Calculated properties

When Sn on Si's site next to a vacancy of Si in α-quartz SiO2 in P3221 (net spin 0 μB at charge -2 and 1 μB at charge -3) is calculated with HSE (remark: the same atoms are lower as another defect; a lower electronic state was found; it has rearranged away from the named sites; one charge is never the lowest (negative U); an unsure charge correction; one vibration describes it poorly; from an extrapolated curve; such values missed their lab check), the Huang Rhys factor (charge -3, from the geometry of charge -2) is 46.
We ran PBEsol on rescaled r2SCAN geometries on cleavage fracture on a (0001) plane decorated with Sn_Ru substitutional defects in hexagonal Ru in P6<sub>3</sub>/mmc, #194 (Sn coverage 3.95 atoms nm⁻² or 1 per 4 primitive 1×1 cells, no net cell charge, cleavage through a 2.13 Å interlayer gap) (remark: not checked against measurements; may be of another magnetic state) and found that its relaxed work of separation (both faces together) is 4.63 J/m².
When a free-standing 0.86 nm diameter [001] nanowire of IrSi in Pnma (26 atoms per repeat, as Ir13Si13) is calculated with r²SCAN, the share of the bulk's bonds lost in the ideal cut (bonds of up to 2.89 Å) is 28 % and the share of undercoordinated atoms in the ideal cut is 73 %.
We ran r²SCAN on Nb at the coincidence interface of Rh(111) with β-Si3N4(0001) (one solute atom per 1.56 nm², matched at 25:3 surface cells, rotated by 30°, Si3N4 strained by 2% and 2%) (remark: this method missed its lab check; an idealized interface, with no sites tried inside the Si3N4; the host has moments that may be an artifact; the fracture surfaces are metastable) and found that its Rice-Wang change in the work of separation per solute atom (negative if embrittling) (solute on the Rh fracture surface) is 0.08 eV and its change in the work of separation per area (solute on the Rh fracture surface) is 0.01 J/m².
When an ordered monolayer of the sulfonic acid C12H26O3S (R-SO3H → RSO3* + H*, R = dodecyl, H* on a surface anion) on bare GaN(10-10) is calculated with optB88-vdW on rev-vdW-DF2 geometries (remark: not checked against measurements; a small difference, which magnifies errors), the reaction energy per added molecule (on going from 2.43 to 3.04 per nm², negative if favourable) is -5.6 eV and the reaction energy per added molecule (on going from 3.04 to 4.06 per nm², negative if favourable) is -4.0 eV.
We ran r²SCAN on an O atom (of a hydroxyl; neighbours Ga at 1.83 Å (which has 4 O), Ga at 2.04 Å (5 O); H at 0.968 Å; 0.97 Å from the defect) at an O vacancy holding two H (charge +2; as one H on metal and a hydroxyl; the missing O was bonded to 2 Ga and 1 Zn; nearest metals Ga at 1.7 Å, Ga at 1.9 Å, Zn at 2.3 Å, Zn at 2.7 Å and Ga at 3.4 Å) in amorphous gallium zinc oxide with an atomic Ga:Zn ratio of 1:1 (remark: not checked against measurements; a learned potential made the glass; without the cell's charged background, about 0.2 eV higher per unit of positive charge; with the core hole its sign may differ) and found that its initial-state O 1s binding-energy shift (relative to its element's mean in the defect-free film) is 1.12 eV and its initial-state O 1s binding-energy shift (relative to the same atom without the defect) is 1.84 eV.
When a free-standing wurtzite (P6_3mc) AlN(10-10) slab with 6 cation layers (3×2 cell, bare, 1 Y_Al per 92 Å² cell, dopants in the outermost cation layer) is calculated with one-shot HSE06 on r2SCAN+rVV10 orbitals and geometries (remark: not checked against measurements), the solution energy (taking up rock-salt YN and giving off wurtzite AlN) is -0.185 eV per Y.
We ran r²SCAN on a Ga atom (with a share of the trapped electrons; neighbours O at 1.92, 1.93, 1.97 and 2.11 Å; nearest metal Ga at 2.50 Å; 1.78 Å from the defect) at an O vacancy holding one H (charge -1; as H on metal; the missing O was bonded to 3 Ga; nearest metals Ga at 1.8 Å, Ga at 1.8 Å, Ga at 2.0 Å, Ga at 3.3 Å and Ga at 3.6 Å) in amorphous indium gallium oxide with an atomic In:Ga ratio of 1:5 (remark: such values missed their lab check; a learned potential made the glass; metals trap two of the electrons, and in HSE06 such forms are almost never as stable as charge +1) and found that its quadrupole coupling C_Q of ⁷¹Ga is 23.4 MHz and its field-gradient asymmetry η is 0.78.
We ran PBEsol + defect scattering theory on a titanium-site vacancy complexed with oxygen at an interstitial site in orthorhombic TiSi in Pnma, #62 (remark: not checked against measurements; only the initial slope, as a whole at.% may add far less) and found that its residual resistivity in the dilute limit (averaged over directions) is 108 μΩ cm per at.%.
When an oxygen-site vacancy complexed with zirconium substituting for gallium in beta-Ga<sub>2</sub>O<sub>3</sub> in C2/m, #12 (Ga site with 6 O neighbours at a mean 2.00 Å and O site with 3 Ga neighbours at a mean 1.87 Å, magnetic moment 1 μ_B at q = +2 and 0 μ_B at q = +1, metastable configuration at q = +2) is calculated with r²SCAN (remark: one charge is never the lowest (negative U); the pair isn't bound at some charges; from an extrapolated curve; such barriers missed their lab check, and real ones can be far lower), the Marcus capture barrier (electron capture at charge +2) is 0.24 eV.
We ran optB88-vdW//rev-vdW-DF2 on the reaction RuH2(PF3)4(g) + AlH3(N(CH3)3)(g) → RuAl(s) + N(CH3)3(g) + 4 PF3(g) + 5/2 H2(g) (remark: this method missed its lab check, putting depositions too far uphill) and found that its electronic reaction energy is 1.03 eV, its reaction free energy with each gas at 1 bar (200 °C) is -3.05 eV, its reaction free energy with each gas at 1 bar (300 °C) is -3.82 eV and its reaction free energy with each gas at 1 bar (400 °C) is -4.59 eV.
When the gas-phase oxidative addition Cu(hfac) + HCl → CuH(hfac)Cl (hfac: hexafluoroacetylacetonate) is calculated with PBE0-D3(BJ) on a saddle from the learned potential OrbMol-v2 (remark: not checked against measurements; DFT didn't confirm this saddle), the transition-state electronic energy relative to the separated reactants (triplet path) is 230.6 kJ/mol.
We ran r2SCAN+rVV10 on a Si atom (bonded to 3 H and N, and to O of the surface) of intact adsorbed SiH3(NMe2) on pristine MgO(100) (coverage = 0.71/nm2) and found that its shortest bond length Si-H is 1.53 Å, its longest bond length Si-H is 1.57 Å, its bond length Si-N is 1.79 Å, its bond length Si-O (to the surface) is 1.72 Å and its height above the adsorbate-free surface's top heavy atom is 1.8 Å.
When cobalt substituting for yttrium in C-type Y<sub>2</sub>O<sub>3</sub> (Y site, CN = 6 (O), d<sub>avg</sub> = 2.28 Å, M = 3 μB (q = +1), 4 μB (q = 0), metastable at q = +1) is calculated with HISS (remark: the same atoms are lower as another defect; such values missed their lab check), the emission width at 0 K (electron capture at charge +1) is 0.57 eV.
When gaseous Mo(NtBu)2H (name: bis(tert-butylimido)hydridomolybdenum) is calculated with G0W0@ωB97X-D3(BJ)//ωB97X-D3(BJ) (remark: not checked against measurements), the binding energy of occupied level 7 (counted from the highest, with levels of like energy grouped) is 10.3 eV, the binding energy of occupied level 8 (counted from the highest, with levels of like energy grouped) is 10.8 eV, the binding energy of occupied level 9 (counted from the highest, with levels of like energy grouped) is 11.9 eV, the binding energy of occupied level 10 (counted from the highest, with levels of like energy grouped) is 12.3 eV, the binding energy of occupied level 11 (counted from the highest, with levels of like energy grouped) is 12.7 eV and the binding energy of occupied level 12 (counted from the highest, with levels of like energy grouped) is 12.9 eV.
When an O atom (bonded to H and C; donating an H bond to O) of intact adsorbed HCOOH on hydroxylated monoclinic HfO<sub>2</sub>(001) surface (7.6 bridging OH/nm²) (coverage = 0.95/nm2) is calculated with r2SCAN+rVV10 (remark: at best metastable, as a reacted form is lower), the bond length O-H is 1.04 Å, the bond length O-C is 1.29 Å, the hydrogen-bond length from H to its acceptor (donated to O) is 1.50 Å and the height above the adsorbate-free surface's top heavy atom is 2.3 Å.